| compound | space group | method | remark | formation energy [eV atom⁻¹] |
|---|---|---|---|---|
| LuB$_6$ | Pm$\bar{3}$m | SevenNet-l3i5 (machine-learned potential) | - | -0.32 |
| InGa$_5$As$_3$P$_3$ | P3m1 | r2SCAN | doubtful: it includes the strain energy of another functional's geometry | -0.42 |